Simulation summary

formula & symmetry & method & unscreened plasma energy of free electrons [eV] & least unscreened plasma energy over polarisations [eV] & sunlight absorbed by an opaque piece [%] & daylight through a 10 nm film [%] & width of hyperbolic range [eV] & mean interband ε2 from 800 to 2500 nm \\
\hline
Sr2Pd6AlSi & C2/m & r²SCAN & 3.37 & 3.02 & 45 & 28 & 0.00 & 25 \\